N12 predicts that a tin dopant on a germanium site in CuGdGe (P63/mmc) (1 in 8) has a D(E) averaged from about 0.4 eV below to about 0.4 eV above E_F of 2.155 states/eV per atom, a spin polarization near the Fermi level of -83.27 %, a total magnetization of the cell of 55.58 μ_B and a largest single-site spin moment (m_max) of 6.690 μ_B.
hybrid DFT (HSE06) gives a ruthenium dopant on a rhodium site in RhTi3Hf2 (R-3m) (1 in 4) a D(E) averaged from about 0.4 eV below to about 0.4 eV above E_F of 1.010 states/eV per atom.
rMGGAC gives As substituting for Au in A15 Ta3Au (Pm-3n) (1 in 8) a D(E) averaged from about 0.4 eV below to about 0.4 eV above E_F of 0.954 states/eV per atom.
hybrid DFT (HSE06) gives a neutral sulfur-site vacancy (4-fold site) in Co6SrS8 (R-3) (30-atom cell) (remark: doubtful: the average over energy may be far from the value at the Fermi level itself, and can even change the other way) a D(E) averaged from about 0.4 eV below to about 0.4 eV above E_F of 0.281 states/eV per atom.
hybrid DFT (HSE06) predicts that T′-La2CuO4 (I4/mmm) has a D(E) averaged from about 0.4 eV below to about 0.4 eV above E_F of 0.092 states/eV per atom.
DFT (r2SCAN) gives a neutral Al-on-Pt antisite in PtAgCuAl9 (P4mm) (48-atom cell) a D(E) averaged from about 0.4 eV below to about 0.4 eV above E_F of 0.280 states/eV per atom.
DFT-PBEsol predicts that In12Ni3Co (Amm2) (remark: doubtful: the average over energy may be far from the value at the Fermi level itself, and can even change the other way) has a D(E) averaged from about 0.4 eV below to about 0.4 eV above E_F of 0.481 states/eV per atom.
DFT (LDA) predicts that GeP (germanium monophosphide) (R-3m) has a D(E) averaged from about 0.4 eV below to about 0.4 eV above E_F of 0.075 states/eV per atom.
DFT (LDA) predicts that CuTaGe2 (P4/nmm) has a D(E) averaged from about 0.4 eV below to about 0.4 eV above E_F of 0.274 states/eV per atom.
SCAN+rVV10 predicts that MgLaPd4In2 (R-3m) has a D(E) averaged from about 0.4 eV below to about 0.4 eV above E_F of 0.458 states/eV per atom.
r²SCAN+rVV10 gives CoTaTe5 (Cmcm) a D(E) averaged from about 0.4 eV below to about 0.4 eV above E_F of 0.479 states/eV per atom.
DFT-PBEsol predicts that La4As2SbBi (P2/m) has a D(E) averaged from about 0.4 eV below to about 0.4 eV above E_F of 0.229 states/eV per atom.
optB88-vdW predicts that a neutral Hf-on-Sb antisite in HfZrSbAs (P-3m1) (32-atom cell) has a D(E) averaged from about 0.4 eV below to about 0.4 eV above E_F of 0.508 states/eV per atom.
r²SCAN+SOC predicts that a vanadium dopant on a titanium site in L12 titanium trialuminide (1 in 8) has a D(E) averaged from about 0.4 eV below to about 0.4 eV above E_F of 0.542 states/eV per atom.
hybrid DFT (HSE06) gives a neutral tin-site vacancy in SnLa5Ge2 (Fmmm) (32-atom cell) a D(E) averaged from about 0.4 eV below to about 0.4 eV above E_F of 0.899 states/eV per atom.
DFT (r2SCAN) gives a cadmium dopant on an indium site in AlInPt2Mg4 (P-6m2) (1 in 4) a D(E) averaged from about 0.4 eV below to about 0.4 eV above E_F of 0.317 states/eV per atom.